Simulation summary

AgAu (R-3m, #166), neutral O interstitial, 32-atom host supercell, Ag-rich regime by MACE-MPA-0 (machine-learned potential) -> energy of formation 0.84 eV
Mo3WSe4Te4 (P3m1, #156), Bi dopant on a Te site (site 2 of 4), site fraction 1/12 by MACE-MPA-0 (machine-learned potential) (remark: doubtful: it includes the strain energy of another functional's geometry) -> ΔE_sub 1.15 eV
ScGa2InO6 (Cm, #8) by DFT-PBEsol -> calculated bandgap energy 2.39 eV
ZnNiNb3(110) slab (I4mm, #107), 7.0 Å thick layer by DFT-PBE -> work function φ 4.49 eV
Ta2O5 (Cmmm), (010) surface, 19.5 Å film by BLYP (remark: doubtful: it includes the strain energy of another functional's geometry) -> surface energy 0.35 J m⁻²
WNbS4 (P-6m2, #187), neutral W on the Nb site, 24-atom simulation cell, with respect to the elemental phases by DFT-r2SCAN (remark: doubtful: it includes the strain energy of another functional's geometry) -> energy of formation 0.63 eV
LaYO3 (P3m1) by DFT-PBE -> calculated bandgap energy 4.06 eV
rhombohedral GaF3, vanadium dopant on a Ga site, site fraction 1/8 by DFT (LDA) (remark: doubtful: it includes the strain energy of another functional's geometry) -> ΔE_sub -0.68 eV
Pt3Ge2 (Cmcm), (100) surface, 7.1 Å film by DFT-PBE -> surface energy 1.00 J m⁻²
ordered WS1.5Se0.5 (Pmn2_1, #31), two-dimensional crystal, 1 monolayer by rev-vdW-DF2 (remark: doubtful) -> effective mass of electrons 0.44 m0
Be (P6_3/mmc, #194), neutral Be vacancy, 72-atom simulation cell, with respect to the elemental phases by DFT-PBEsol (remark: doubtful) -> energy of formation 0.97 eV; vs measured: Be (hcp, P63/mmc): vacancy formation energy 0.86 eV
MgLi2(100) slab (Cmcm, #63), 7.3 Å thick layer by DFT-r2SCAN -> surface energy 0.62 J m⁻²